Simulation summary

Within RPBE ΔSCF on r2SCAN+rVV10 geometries, a surface Rh atom (bonded to 9 Rh, and to C of the adsorbate; level with the adsorbate-free surface's top heavy atom; one of 6 alike) beside reacted InMe3 (split into CH3In (on Rh) and 2 × CH3 (on Rh)) on adsorbate-free Rh (111) facet (areal coverage of 1.01 per square nanometer) (remark: its lab check passed, but had no case like this; other products may be lower) is found to have a Rh 3d5/2 core-level binding energy relative to EF (calibrated against one experimental peak) of 306.96 eV and a XPS chemical shift of Rh 3d5/2 from the substrate component of -0.26 eV.
Within ωB97M-V//ωB97X-D3(BJ), the gas-phase dissociative ionization e⁻ + MoPhCl5 → MoPhCl4 + Cl⁺ + 2 e⁻ (remark: not checked against measurements) is found to have a thermochemical threshold at 0 K of 13.93 eV.
Within HSE06 on r2SCAN geometries, a Zn atom (bonded to 4 O; to 5 O without the defect; 2.56 Å from the defect) at an O vacancy holding two H (charge +2; as one H on metal and a hydroxyl; the missing O was bonded to 3 In and 1 Zn; nearest metals In at 1.9 Å, In at 2.3 Å, Zn at 2.6 Å, In at 2.8 Å and In at 3.4 Å) in non-crystalline In–Ga–Zn oxide with [In]:[Ga]:[Zn] = 10:1:1 (remark: such values missed their lab check; a learned potential made the glass) is found to have a ⁶⁷Zn C_Q of 38.4 MHz.
the gas-phase dissociative ionization e⁻ + C6H5Br → C6H4Br (SMILES Brc1[c]cccc1) + H⁺ + 2 e⁻ (parent molecule: bromobenzene) was studied in CCSD(T)//ωB97X-D3(BJ), where its thermochemical threshold at 0 K equals 18.46 eV.
Si(OEt)4 adsorbed on bare amorphous InGaZnO4 (coverage 0.86 per nm², intact) was studied in rev-vdW-DF2//r2SCAN+rVV10 (remark: not checked against measurements; one small patch, and a learned potential made the glass; at best metastable, as a reacted form is lower in r2SCAN+rVV10), where its electronic adsorption energy ΔE_ads, exothermic negative equals -1.94 eV.
Within LDA, the 24-formula-unit anatase TiO2 cell containing 2 In_Ti and 1 oxygen vacancy (V_O) (stress-free Pmm2 phase, lowest-energy configuration sampled, parent anatase axes ordered a ≤ b) (remark: not checked against measurements) is found to have a unit-cell dimension a of 3.739 Å, a b-axis lattice constant of 3.760 Å, a lattice parameter c of 9.698 Å and a V/f.u. of 34.08 Å3.
Within PBEsol (partly with r2SCAN force constants) + Boltzmann transport (3- and 4-phonon scattering), cubic BAs [F-43m] (remark: only informally compared with measurements) is found to have a κL (300 K, isotopically pure) of 1450 W m-1 K-1.
Within PBE0-D3(BJ)/SMD//B3LYP-D4 with 12 explicit outer waters, the aqueous equilibrium [AsO2(HO2)2]⁻ + H2O2 + H2O ⇌ [As(HO2)3(OH)3]⁻ (ligand, in any protonation state: peroxide) (remark: not checked against measurements, and ωB97M-V/SMD's mean absolute error on binding constants is 1.8 log units) is found to have a log K at 25 °C of -3.2.
Within r²SCAN, Co diffusing by the vacancy mechanism in W [Im-3m] (W-site substitutional–vacancy pair, vacancy also on the W site) (remark: not checked against measurements) is found to have a migration energy for three-dimensional diffusion of 1.84 eV, an energy of the highest solute–vacancy exchange transition state above the lowest-energy solute–vacancy pair of 0.87 eV and an Eb(solute–vacancy), with Eb > 0 for attraction of 0.14 eV.
Within rev-vdW-DF2, the reaction W((CH3)3CN)2(N(CH3)2)2* → W((CH3)3CN)(N(CH3)2)2* + (CH3)3CN* on Si-terminated tetragonal WSi2(112) (remark: this method missed its lab check) is found to have a reaction barrier measured from the adsorbed reactant of 1.81 eV and a transition-state level on the energy profile, with the gas-phase reactant as zero of -0.98 eV.
Within PBEsol + non-self-consistent spin-orbit coupling on rescaled r2SCAN geometries, a free-standing 0.49 nm thick (100) film of PtAl [P213] (4 atomic layers, both faces Al/Pt-terminated and cut 0.92 Å above the next Al/Pt layer, 300 K, current along the less conductive in-plane <100> axis) (remark: not checked against measurements) is found to have a Sharvin conductance per unit width of 3.81 G₀/nm, an area-specific ballistic conductance G_bal/A of 0.606 ×10¹⁵ S/m², a (G_bal/A)/(G_bal/A)_bulk of 3.06 and a bulk-normalized conductivity (CRTA, same τ as bulk) of 3.98.
Within r2SCAN-D4//ωB97X-D3(BJ), the gas-phase dissociation NbF5(C2H4) → NbF5 + C2H4 (remark: not checked against measurements) is found to have a D_0 of 0.36 eV.